Calculated properties

When the reaction PCl3 → PCl2* + Cl* on amorphous HfO2 surface with an OH density of 6.7 nm⁻² (lateral cell area: 1.19 nm²) is calculated with optB88-vdW//r2SCAN+rVV10 (remark: r2SCAN+rVV10 missed its lab check on barriers; an unconfirmed saddle; one patch of a glass that a learned potential made; other bonds change too), the activation barrier from the adsorbed state is 0.39 eV and the ETS − E(separated reactants) is -0.49 eV.
When the reaction O-H* + PH3 → O-PH2* + H2 on a-SiO2 in the dried state (surface concentration of free OH: 1.4/nm²) with Si sites that are strained and exposed (lateral cell area: 1.45 nm²) is calculated with r2SCAN+rVV10 (remark: this method missed its lab check on barriers; one patch of a glass that a learned potential made; other bonds change too; the slab has a lower form), the activation barrier from the adsorbed state is 3.25 eV and the ETS − E(separated reactants) is 2.59 eV.
We ran RPBE//r2SCAN+rVV10 on the reaction O-H* + HfCl4 → O-HfCl3* + HCl (first ligand exchange) on hydroxylated β-Ga2O3(010), with 5.8 terminal OH and 5.8 bridging OH per nm² (1.37 nm² cell) (remark: r2SCAN+rVV10 missed its lab check on barriers; a higher saddle may lie on the way) and found that its activation energy from the adsorbed state is 1.56 eV, its saddle-point energy relative to the separated reactants is 0.70 eV, its barrier for the back reaction of the adsorbed products is 0.01 eV and its overall reaction barrier, maximum energy rise from any state to a subsequent state, including product desorption is 1.56 eV.
We ran HSE06-D3(BJ)//r2SCAN+rVV10 on the reaction NH3(g) → NH2* + H* (dissociative adsorption; NH2 goes to the Si atom and H to the C atom) at an atom of a step's edge and a top atom bonded to it (bare C and bare Si) on otherwise H-terminated 4H-SiC(0001) with bilayer steps (2.62 nm² slab cell) (remark: r2SCAN+rVV10 missed its lab check on barriers) and found that its activation energy from the adsorbed state is 0.74 eV, its saddle-point energy relative to the separated reactants is -1.16 eV and its barrier for the reverse reaction is 2.40 eV.
We ran RPBE//r2SCAN+rVV10 on the etch step (*O)(*Si)(*SiH)SiH + HCl(g) → (*Si)(*SiH)SiHCl + *OH (HCl breaking the Si-O back bond; O inserted in one of its back bonds) on Si(100)-(2×1):H with one H per dimer atom (periodic slab with a lateral area of 1.18 nm²) (remark: r2SCAN+rVV10 missed its lab check on barriers) and found that its activation energy from the adsorbed state is 1.01 eV, its relative TS energy (separated reactants = 0) is 1.04 eV, its reverse activation barrier is 0.19 eV and its overall reaction barrier, taken as the greatest climb from any state to one after it is 1.04 eV.
When the reaction I* + H* → HI(g) (recombinative desorption) at the two atoms of one dimer (Ge-I and Ge-H) on otherwise bare Si(001)-(2×1) (2.36 nm² slab cell) is calculated with rev-vdW-DF2//r2SCAN+rVV10 (remark: r2SCAN+rVV10 missed its lab check on barriers), the activation barrier is 1.48 eV, the barrier for the back reaction of the adsorbed products is 0.03 eV and the overall reaction barrier, maximum energy rise from any state to a subsequent state, including product desorption is 1.98 eV.
We ran PBE0-D3(BJ) on r2SCAN+rVV10 geometries on the reaction Zn-O + H2O → Zn-OH + H-O of one molecule with one Zn-O bond in amorphous phase of Zn2SiO4 (one typical reaction site, bond length 1.9 Å, first shell of the attacked Zn: 4 O, of the leaving O: 1 Si and 2 Zn at 113° and 119° to the bond) (remark: barely checked against measurements; a learned potential made the glass; other bonds change too; probably about 0.2 eV too low, to judge by coupled cluster on molecules; the search is unsure in glasses with a metal; includes the molecule's move from another atom, where it may react more easily; the attacked bond doesn't fully break; a higher saddle may lie on the way) and found that its activation energy Ea from the lowest-energy pre-reaction state at the bond is 1.31 eV.
When the ligand transfer F* + SiCl3(CH3) → Cl* + SiFCl2(CH3), which hands Cl to a top Al atom (originally bonded to 3 O and 3 F) on fluorinated α-Al2O3 (0001) surface with an F coverage of 15.3 nm⁻² (lateral cell area of 1.37 nm²) is calculated with rev-vdW-DF2//r2SCAN+rVV10 (remark: r2SCAN+rVV10 missed its lab check on barriers; a higher saddle may lie on the way; a surface atom is also pulled from its site), the activation energy from the adsorbed state is 2.74 eV, the transition-state energy vs. reactants at infinite separation is 2.46 eV, the ETS − E_products(ads) is 0.93 eV and the overall activation energy with desorption included, taken as the largest climb from any state to a later one is 2.74 eV.
We ran RPBE//r2SCAN+rVV10 on the reaction PH2C(CH3)3(g) → PHC(CH3)3* + H* (dissociative adsorption) at the two atoms of one dimer (bare As and bare As) on bare c(4×4)β-reconstructed GaAs(001) surface (at the center dimer of a dimer block, 1.28 nm² supercell) (remark: r2SCAN+rVV10 missed its lab check on barriers) and found that its activation energy from the adsorbed state is 1.83 eV, its saddle-point energy relative to the separated reactants is 2.07 eV and its effective energy barrier (largest climb from any state to any later state on the path) is 2.07 eV.
When the reaction N-H* + Si(nPr)(OMe)3 → N-Si(nPr)(OMe)2* + MeOH (first ligand exchange) on β-Si3N4(0001) with 6.0 NH2 and 6.0 NH per nm² (1.50 nm² cell) is calculated with ωB97M-V//r2SCAN+rVV10 with a CCSD(T) cluster correction (remark: r2SCAN+rVV10 missed its lab check on barriers; a higher saddle may lie on the way), the activation energy from the adsorbed state is 1.26 eV, the saddle-point energy relative to the separated reactants is 0.45 eV, the barrier for the back reaction of the adsorbed products is 1.02 eV and the overall reaction barrier, maximum energy rise from any state to a subsequent state, including product desorption is 1.26 eV.
We ran optB88-vdW//r2SCAN+rVV10 on the reaction O-H* + Mo(PhEt)2 → O-Mo(PhEt)(PhEt·H)* (Mo(PhEt)2 = bis(ethylbenzene)molybdenum) on amorphous Ta2O5 with 4.7 OH per nm² (1.27 nm² cell) (remark: r2SCAN+rVV10 missed its lab check on barriers; a lower path may exist; crowded by its periodic images; one patch of a glass that a learned potential made; the slab has a lower form) and found that its activation barrier from the adsorbed state is 1.15 eV and its ETS − E(separated reactants) is -0.44 eV.
When the reaction Ru(dmbd)(CO)3 → Ru(CO)3* + dmbd* (Ru(dmbd)(CO)3 = tricarbonyl(2,3-dimethylbutadiene)ruthenium) at a full inhibitor layer of ethanol (bound by EtOH → C2H5O* + ½ H2; 6.7 per nm²), less one molecule per cell, on bare (100) face of TiN (lateral cell area: 1.78 nm²) is calculated with rev-vdW-DF2//r2SCAN+rVV10 (remark: not checked against measurements; a structure isn't fully relaxed; from a constrained structure, not a true saddle; its electronic state is in doubt), the activation barrier from the adsorbed state is 2.48 eV.
When the ligand transfer F* + Hacac → acac* + HF, which hands acac to a top Hf atom (originally bonded to 6 F) on HfF4(100) (lateral cell area of 1.52 nm²) is calculated with r2SCAN+rVV10 (remark: this method missed its lab check on barriers), the activation energy from the adsorbed state is 0.64 eV, the transition-state energy vs. reactants at infinite separation is -1.46 eV, the ETS − E_products(ads) is 0.21 eV and the overall activation energy with desorption included, taken as the largest climb from any state to a later one is 0.95 eV.
We ran RPBE//r2SCAN+rVV10 on the reaction CoCp2 → C10H9Co* + H* (by C-H scission; CoCp2 = bis(cyclopentadienyl)cobalt) on bare ruthenium(0001) (lateral cell area: 1.01 nm²) (remark: r2SCAN+rVV10 missed its lab check on barriers) and found that its activation barrier from the adsorbed state is 0.24 eV and its ETS − E(separated reactants) is 0.27 eV.
We ran rev-vdW-DF2//r2SCAN+rVV10 on the reaction OH* + BuSH → SBu* + H2O (BuSH = butanethiol) on hydroxylated rutile SnO2(110), with 4.7 terminal OH and 4.7 bridging OH per nm² (1.29 nm² cell) (remark: r2SCAN+rVV10 missed its lab check on barriers; sensitive to the slab's thickness) and found that its activation barrier from the adsorbed state is 1.10 eV and its ETS − E(separated reactants) is 0.50 eV.
When the reaction O-H* + MoOF4 → O-MoOF3* + HF on Cu2O(100) with 5.6 bridging OH per nm² (a model of copper's native oxide) (1.43 nm² cell) is calculated with HSE06-D3(BJ)//r2SCAN+rVV10 (remark: r2SCAN+rVV10 missed its lab check on barriers; a lower path may exist; an electron probably moves on adsorption; its electronic state is in doubt), the activation barrier from the adsorbed state is 0.64 eV.
We ran rev-vdW-DF2//r2SCAN+rVV10 on the reaction Sn (second layer) + Si (top layer) → Sn (top layer) + Si (second layer) (direct exchange between the top two layers; the two bonded atoms swap places directly, with no adatom or vacancy to help) on H-terminated Si(001)-(2×1) under +1.5% in-plane strain (2.44 nm² slab cell) (remark: not checked against measurements) and found that its activation barrier is 2.50 eV and its barrier for the reverse reaction is 2.42 eV.
When the etch step (*Ge)3GeCl + HCl(g) → (*Ge)2GeCl2 + *GeH (HCl breaking the Ge-Ge back bond) on Ge(111) covered by 1 ML Cl (one per top Ge atom) (lateral cell area of 1.25 nm²) is calculated with r2SCAN+rVV10 (remark: this method missed its lab check on barriers), the activation energy from the adsorbed state is 2.53 eV, the transition-state energy vs. reactants at infinite separation is 2.38 eV, the reverse activation barrier, Ea,rev is 1.24 eV and the overall activation barrier (maximum energy increase from any state to a subsequent one) is 2.53 eV.
When the reaction Ru(EtCp)(NC4H4) → C11H12NRu* + H* (by C-H scission; Ru(EtCp)(NC4H4) = (ethylcyclopentadienyl)(pyrrolyl)ruthenium) on bare tungsten(110) (lateral cell area: 1.13 nm²) is calculated with optB88-vdW//r2SCAN+rVV10 (remark: r2SCAN+rVV10 missed its lab check on barriers; crowded by its periodic images; the adsorbed molecule has a nearly broken bond), the activation barrier from the adsorbed state is 1.30 eV.
We ran HSE06-D3(BJ)//r2SCAN+rVV10 on the reaction O-H* + HfCp2Cl2 → O-Hf(C5H5)Cl2* + CpH (HfCp2Cl2 = dichlorobis(cyclopentadienyl)hafnium) on amorphous WO3 with 4.1 OH/nm² (model of the native oxide on W) (lateral cell area: 1.46 nm²) (remark: r2SCAN+rVV10 missed its lab check on barriers; a lower path may exist; one patch of a glass that a learned potential made) and found that its activation barrier from the adsorbed state is 1.43 eV and its ETS − E(separated reactants) is 0.19 eV.